Calculated properties

SCAN predicts that a sheet of Sn2SSe (remark: doubtful) has an ionization potential of 4.56 eV.
GFN1-xTB (tight binding) predicts that WMoSe4 [P-6m2] (remark: doubtful) has an electron effective mass of 1.06 m_e.